Calculated properties

diamond cubic Si (Fd-3m), Au on Si's site, charge +1, spin 1, about Cs symmetry; hybrid DFT (HSE06) (remark: the ground state is unsure); net spin on all the Au atoms: 0.34 electrons; net spin on all the Si atoms: 1.66 electrons
precursor complex in the gas-phase ligand metathesis of Ta(CH₃)₃Cl₂ with SiH₂Cl₂ giving Ta(CH₃)₂Cl₃ and SiH₂ClCH₃, calculated as a singlet; ωB97X-D3(BJ); Si-C distance (bond that the reaction forms): 4.13 Å; Si-C Mayer bond order (bond that the reaction forms): 0.00
reaction Al(acac)(CH3)* → Al(acac)* + CH3* on Al-terminated RuAl(100), acac: acetylacetonate; r2SCAN+rVV10//rev-vdW-DF2 (remark: this method puts whole depositions too far uphill); reaction energy (each species adsorbed separately): 1.22 eV
the aqueous cleavage of the Si-N bond of Si(NH2)3-N(SiH3)2 (a cluster model of silicon nitride) by HF with H3PO4, 3 further explicit waters, etchant at 1 mol/L, its parts already together, associative path; LC-ωPBE-D3(BJ)/SMD//B3LYP-D4 (remark: this method missed its lab check; the change with temperature is unreliable; probably overstates the barrier, as another protonated group would leave first; ωB97M-V's Si-N barriers are far below those from measured etch rates); log10 of the Eyring rate per bond in s⁻¹ (80 °C, 1 mol/L of preassociated etchant): -6.6; log10 of the Eyring rate per bond in s⁻¹ (160 °C, 1 mol/L of preassociated etchant): -2.9
Co(CH₂CHCH)* → Co* + CH₂CHCH* step on silicon-terminated CoSi₂(111); RPBE//rev-vdW-DF2 (remark: this method puts whole depositions too far uphill); reaction energy (each species adsorbed separately): 0.12 eV
bare tungsten(110), HfCl4 adsorbed on a full inhibitor layer of trimethoxy(propyl)silane (bound by Si(nPr)(OMe)3 → SiC5H13O2* + CH2O* + ½ H2; 2.0 per nm²), 1.48 nm² of surface per supercell; transition-state theory on rev-vdW-DF2//r2SCAN+rVV10 (remark: not checked against measurements; with estimated vibrations); Arrhenius activation energy of molecular desorption (250 °C): 1.57 eV; log10 of the rate constant of molecular desorption in s⁻¹ (150 °C): -0.9; log10 of the rate constant of molecular desorption in s⁻¹ (250 °C): 2.7; log10 of the rate constant of molecular desorption in s⁻¹ (350 °C): 5.1
O vacancy near the interface of a SiO₂ layer on top of Si₃N₄, distance to interface 2 = 1.4 Å, in a-SiO₂, Si coordination number 2; TASK (remark: one site in one model; one charge is only metastable; the defect moves or rebonds away from this site; the same calculation in HSE06 missed its lab check); transition level above valence band of amorphous Si3N4 (+2/0): -0.06 eV; transition level above valence band of amorphous Si3N4 (+1/0): -0.30 eV
monoclinic Al₇BN₈ (Cm), Clᵢ, ordered alloy, under the most favorable growth conditions for the defect, Δμ_Cl = -1.63 eV relative to the elemental phase; r2SCAN with HSE06 band edges (remark: a lower state may be missing; the host itself is unstable; the chemical potentials are unsure; the guest may have taken a host atom's site; not checked against measurements); formation energy with Fermi level at valence band top (charge +2): 0.81 eV; formation energy with Fermi level at valence band top (charge +1): 2.16 eV; formation energy with Fermi level in mid gap: 4.70 eV
the gas-phase dissociative electron attachment e⁻ + TiCpH → TiH + Cp⁻; ωB97M-V//ωB97X-D3(BJ) (remark: not checked against measurements); thermochemical threshold energy at 0 K: 2.59 eV
orthorhombic Rb₂Au₃ (Immm), r2SCAN-relaxed structure, a < b < c; PBEsol + Boltzmann transport with a constant mean free path (remark: the same calculation in r2SCAN missed its lab check; so anisotropic that a polycrystal's value can lie far from the mean); apparent carrier density from the size of the mean Hall coefficient at 295 K: 1.60 ×10²² cm⁻³; Hall mobility at 295 K per nm of mean free path: 1.31 cm²/(V s)
amorphous SiO2 with 4.1 OH per nm², etch step (*O)2SiF2 + CF4(g) → (*O)SiF3 + *OCF3 (CF4 breaking the Si-O back bond; once the site has reacted with 1 HF), at the Si that starts bonded to F at 1.57, F at 1.58, O at 1.60 and O at 1.61 Å, whose 1.61 Å bond breaks, 1.45 nm² cell; RPBE//r2SCAN+rVV10 (remark: not checked against measurements; one patch of a glass that a learned potential made; one site of one small amorphous model; the surface is metastable, as it has a lower form); adsorption energy before reaction (negative if bound): 0.46 eV; reaction energy (from the separated reactants to the product): 0.04 eV; reaction energy (from the separated reactants to the product, at the best site found): -0.01 eV
TaBr* + H* → Ta* + HBr* on an Si-terminated TaSi₂(10-12) slab; rev-vdW-DF2 (remark: the saddle is mainly another motion than the bond's breaking); Ta-Br distance in the transition state (breaking bond): 4.81 Å; Br-H distance in the transition state (forming bond): 1.45 Å; magnitude of the transition state's imaginary frequency (rigid slab): 110 cm-1; net Bader charge on the adsorbate in the transition state: 0.54 e; zero-point correction to the forward barrier: -0.04 eV